Cs2Cu2In2Te5 (I-4) by r²SCAN+rVV10 → crystal density 5.29 g cm⁻³, ΔE vs. competing phases 98 meV per atom, atomization energy per atom 3.10 eV per atom
Ta4ReSi2As (I4/mcm) by DFT (PBEsol) → crystal density 14.10 g cm⁻³, ΔE vs. competing phases 111 meV per atom, electronic DOS g(E_F) 0.63 per eV per atom
ThPo2Te3 (Cmcm) by r²SCAN+D4 → crystal density 7.19 g cm⁻³, ΔE vs. competing phases 170 meV per atom, electronic DOS g(E_F) 0.04 per eV per atom
TbB3O6 (Ibam) by r2SCAN meta-GGA → crystal density 4.85 g cm⁻³
ordered NaBa0.8Sr0.2MgGaSe4 (I-4) by r2SCAN meta-GGA → crystal density 4.28 g cm⁻³, ΔE vs. competing phases 28 meV per atom, atomization energy per atom 3.68 eV per atom
MgAl4 (I4/mmm) by r2SCAN meta-GGA → crystal density 2.58 g cm⁻³, ΔE vs. competing phases 26 meV per atom, atomization energy per atom 3.20 eV per atom, electronic DOS g(E_F) 0.38 per eV per atom
R-MnO2 by r²SCAN+U → crystal density 4.83 g cm⁻³, ΔE vs. competing phases -67 meV per atom [observed: density = 4.83 g/cm³ (ramsdellite, measured specific gravity)]
La6YCd (P-62c) by r2SCAN meta-GGA → crystal density 6.25 g cm⁻³, ΔE vs. competing phases 54 meV per atom, atomization energy per atom 3.67 eV per atom, electronic DOS g(E_F) 1.11 per eV per atom
Sr2PdO3 (Immm) by r²SCAN+rVV10 → crystal density 6.13 g cm⁻³, ΔE vs. competing phases -39 meV per atom, atomization energy per atom 5.14 eV per atom [observed: density = 6.06 g/cm³ (X-ray density, X-ray powder diffraction)]
Mg3Hf5N8 (R-3m) by r2SCAN meta-GGA → crystal density 9.95 g cm⁻³, ΔE vs. competing phases 20 meV per atom, atomization energy per atom 6.44 eV per atom, electronic DOS g(E_F) 0.13 per eV per atom
L12 Fe3Ga (Pm-3m) by r2SCAN meta-GGA → crystal density 8.17 g cm⁻³, ΔE vs. competing phases -27 meV per atom, atomization energy per atom 4.33 eV per atom, electronic DOS g(E_F) 0.38 per eV per atom
InBi (P4/mmm) by r2SCAN meta-GGA → crystal density 9.01 g cm⁻³, ΔE vs. competing phases 181 meV per atom, atomization energy per atom 2.25 eV per atom, electronic DOS g(E_F) 0.53 per eV per atom